Formula & Symmetry & Functional & Result \\
\hline
BaBiO(AsO4) & C2/m & r²SCAN & electron effective mass in a direction tilted 4 degrees from the a axis 0.29 m_e; electron mass parallel to the b-axis 0.51 m_e; electron effective mass at 4° from the normal to the ab plane 6.4 m_e \\
C$_{10}$H$_{12}$Br$_{4}$O & #4 & r2SCAN+rVV10 & electron mass parallel to the b-axis 0.87 m_e \\
CsSrAsSe4 & P21/m & r2SCAN+rVV10 & electron mass parallel to the b-axis 0.41 m_e; electron effective mass at 2° from the normal to the ab plane 0.88 m_e; electron effective mass in a direction tilted 2 degrees from the a axis 1.2 m_e \\
indium monofluoride (InF) & #39 & r2SCAN+rVV10 & electron mass parallel to the b-axis 0.26 m_e; effective electron mass in the c direction 0.27 m_e; electron m* (∥ a) 0.56 m_e \\